Crystal	Space group	Functional	Calculated Eg^dir [eV]
tetragonal InTe2Tl	I4/mcm, tetragonal	PBE0	1.80